Computed values

1. hydroxylated monoclinic HfO₂(-111) with terminal and bridging OH densities of 2.3 and 2.3 nm⁻² respectively, band of the bend of OH bonded to three Hf (the higher in wavenumber of 2 such; one mode per cell) at the reacting site after the step O-H* + O-MoO2Cl* → (O)2MoO2* + HCl (earlier: MoO2Cl2 binds at O-H and loses Cl as HCl), 1.3 nm² supercell: DFT-PBEsol (remark: such values missed their lab check in r2SCAN+rVV10; other bonds also changed, which the equation doesn't show; the product may have lower forms) harmonic vibrational wavenumber ν̃ 882 1/cm
2. α-cristobalite SiO2(101) with 4.9 single silanols per nm², band of the antisymmetric deformation of CH3 bonded to N (12 modes per cell) at the reacting site after the step O-SiMe3* + Sn(NMe2)4 → O-Sn(NMe2)3* + SiMe3(NMe2) (earlier: SiMe3(NMe2) binds at O-H and loses NMe2 as HNMe2), 1.6 nm² cell: rev-vdW-DF2 (remark: such values missed their lab check in r2SCAN+rVV10; the product may have lower forms) intensity-weighted ⟨ν̃_harm⟩ 1439 1/cm
3. amorphous InGaZnO₄ with a surface OH density of 6.9 nm⁻², band of the C-C stretch of CH3 bonded to C (mixed with the skeletal bend at SiH2 bonded to N and O; bend of OH bonded to Ga and In; the 4th highest in wavenumber of 4 such; one mode per cell) at the reacting site before the step O-SiH2(NHtBu)* + H2O → O-SiH2(OH)* + tBuNH2 (earlier: SiH2(NHtBu)2 binds at O-H and loses NHtBu as tBuNH2), 1.2 nm² supercell: DFT-PBEsol (remark: such values missed their lab check in r2SCAN+rVV10; one small patch, and a learned potential made the glass) harmonic vibrational wavenumber ν̃ 745 1/cm
4. pristine Mo(110), band of the Al-O stretch of O bonded to Al, C and two Mo (mixed with the skeletal bend at O bonded to Al, C and two Mo; skeletal bend at Mo bonded to Al, 10 Mo and O; the higher in wavenumber of 2 such; one mode per cell) at the reacting site after the step AlMe2(OiPr) → AlMe(OiPr)* + Me*, 1.1 nm² supercell: DFT-PBEsol (remark: such values missed their lab check in r2SCAN+rVV10; the product may have lower forms) harmonic vibrational wavenumber ν̃ 471 1/cm
5. pristine Ru(0001), band of the symmetric N-C stretch of CH3 bonded to N (5 modes per cell) at the reacting site after the step Ta(NMe2)5 → Ta(NMe2)4* + NMe2*, 1.0 nm² supercell: rev-vdW-DF2 (remark: such values missed their lab check in r2SCAN+rVV10; the product may have lower forms) intensity-weighted ⟨ν̃_harm⟩ 943 1/cm
6. GaN, Zn–Si complex (Zn_Ga–Si_Ga), charge 0, C1 symmetry, local vibrational mode: the 2nd highest of 8, mainly a stretch of N-Si: PBEsol at r²SCAN's lattice (remark: may lie within the host's longitudinal optical band) ω_harm 751 1/cm
7. otherwise H-passivated (110) surface of Si, band of the Ge-H stretch of GeH3 bonded to Ge (mixed with the Si-H stretch of SiH bonded to three Si; 2 modes per cell) at the reacting site after the step Ge2H6(g) → GeH3* + GeH3* (at two bonded surface atoms (bare Ge and bare Ge)), 1.3 nm² supercell: r²SCAN+rVV10 (remark: the product may have lower forms) intensity-weighted ⟨ν̃_harm⟩ 2158 1/cm, anharmonic frequency (Morse estimate) 2080 1/cm, ω_harm (D in place of H) 1540 1/cm
8. Si₀.₅Ge₀.₅(100) dimer row with OH on Si and H on Ge in every dimer, alternating side to side, band of the antisymmetric Si-O stretch of O bonded to two Si (one mode per cell) at the reacting site after the step O-H* + SiMe3(NMe2) → O-SiMe3* + HNMe2, 1.2 nm² supercell: r²SCAN+rVV10 (remark: one random arrangement of the alloy; the product may have lower forms) harmonic vibrational wavenumber ν̃ 1050 1/cm, ω_harm (D in place of H) 1054 1/cm
9. β-Si₃N₄(0001) surface terminated with 6.0 NH₂ and 6.0 NH per nm², band of the twist of NH2 bonded to Hf and Si (the higher in wavenumber of 2 such; one mode per cell) at the reacting site after the step N-H* + N-HfCl3* → (N)2HfCl2* + HCl (earlier: HfCl4 binds at N-H and loses Cl as HCl), 1.5 nm² supercell: rev-vdW-DF2 (remark: such values missed their lab check in r2SCAN+rVV10; the product may have lower forms) harmonic vibrational wavenumber ν̃ 918 1/cm
10. hydroxylated MgO(111), with 13.1 bridging OH per nm², band of the O-H stretch of OH bonded to three Mg (2 modes per cell) at the reacting site after the step O-H* + Hf(NMe2)4 → O-Hf(NMe2)3* + HNMe2, 0.9 nm² cell: r²SCAN+rVV10 (remark: such values missed their lab check in r2SCAN+rVV10; the product may have lower forms) intensity-weighted ⟨ν̃_harm⟩ 3863 1/cm, anharmonic frequency (Morse estimate) 3675 1/cm, ω_harm (D in place of H) 2813 1/cm
11. 3C-SiC, C–B complex (C_Si–B_Si), 3C polytype, charge 0, Cs symmetry, local vibrational mode: the 4th highest of 6, mostly of atoms other than the defect's C and B, in a phonon gap: DFT-r2SCAN (remark: its lab check passed, but had no case like this) ω_harm 699 1/cm, harmonic frequency with ¹³C substituted for ¹²C at the defect C atom 698 1/cm, harmonic wavenumber for ¹²C → ¹³C substitution at a site 1.68 Å from the C atom of the defect 691 1/cm
12. bare Ir(111), band of the rock of CH3 bonded to C (mixed with the twist of CH2 bonded to C and Ir; the higher in wavenumber of 2 such; one mode per cell) at the reacting site before the step Et* + H* → C2H6 (earlier: C2H6 dissociates at a bond to H), 1.0 nm² cell: r²SCAN+rVV10 (remark: such values missed their lab check in r2SCAN+rVV10) harmonic vibrational wavenumber ν̃ 1228 1/cm, ω_harm (D in place of H) 965 1/cm